When an O vacancy with added S near the interface of amorphous HfO2 on amorphous In2O3 (0.0 Å into the amorphous HfO2 from interface 1) is calculated with TASK (remark: one site in one model; a metastable level in HSE06; the glass itself may hold the carrier; the same calculation in HSE06 missed its lab check), the (+2/+1) charge transition level above the VBM of amorphous In2O3 is 1.46 eV and the (+1/0) charge transition level above the VBM of amorphous In2O3 is 0.68 eV.